| compound | case | method | remark | result |
|---|---|---|---|---|
| H/Si(100)-(2×1) (1 ML, one H per dimer atom) | surface Si atom (bonded to 3 Si, and to Ru of the adsorbate; level with the adsorbate-free surface's top heavy atom) beside the adsorbed product of the step Si-H* + Ru(EtCp)(dmpd) → Si-Ru(EtCp)* + Hdmpd (dmpd = 2,4-dimethylpentadienyl), coverage 0.85 per nm² | r2SCAN ΔSCF on r2SCAN+rVV10 geometries | its lab check passed, but had no case like this; the product may have lower forms | Si 2p3/2 XPS peak position on a binding-energy scale zeroed at the adsorbate-free surface's vacuum level and calibrated with one measured line 103.35 eV; Si 2p3/2 core-level shift with respect to the substrate line -0.50 eV; initial-state term of ΔEB(Si 2p3/2) relative to the substrate line -0.41 eV; final-state contribution to the Si 2p3/2 core-level shift relative to the substrate peak -0.09 eV |
| α-cristobalite SiO2 (101) with a trimethylsiloxy grafting density of 2.4 nm⁻² and a surface OH density of 2.4 nm⁻² | surface Si atom (bonded to O and 2 C, and to N of the adsorbate; 1.2 Å below the adsorbate-free surface's top heavy atom) beside reacted Sn(NMe2)4 (split into C4H12N2Sn (with no bond to the surface), C2H6N (on Si) and C3H9N (with CH3 from the slab, with no bond to the surface)), coverage 0.61 per nm² | PBEsol ΔSCF on r2SCAN+rVV10 geometries | its lab check passed, but had no case like this; one of several forms of this termination; other products may be lower | Si 2p3/2 XPS peak position on a binding-energy scale zeroed at the adsorbate-free surface's vacuum level and calibrated with one measured line 105.57 eV; Si 2p3/2 core-level shift with respect to the substrate line -2.01 eV |
| clean (010) face of orthorhombic NiSi (Pnma, shortest axis b) | surface Si atom (bonded to 3 Ni, and to F and N of the adsorbate; 0.3 Å above the adsorbate-free surface's top heavy atom) beside reacted NF3 (split into N (on Ni and Si) and 3 × F (on Si)), coverage 0.89 per nm² | RPBE ΔSCF on r2SCAN+rVV10 geometries | its lab check passed, but had no case like this; the thin slab distorts; the surface is metastable, as it has a lower form; other products may be lower | binding energy Eb of the silicon 2p3/2 level with respect to the Fermi energy after calibration to one experimental line 100.53 eV; Si 2p3/2 core-level shift with respect to the substrate line 0.85 eV |